cubic AlZnAu in F-43m, cubic by r²SCAN → volume 18.1 Å³/atom